Q: What does BEEF-vdW give for the (010) surface of Al5P2As2Sb [Cm] (thickness t = 6.0 Å)?
A: The E_vac − E_VBM is 5.59 eV.